First-principles data

Compound  Symmetry  Case  Method  Result
mu-Nb7Co6  -  +1.5% (0001) biaxial strain  DFT-PBE  volume 14.6 Å³ per atom
orthorhombic ordered Mg0.5Cd0.5GeO3  #31  -  DFT-PBEsol  hole mass (harmonic mean over directions) 1.743 m_e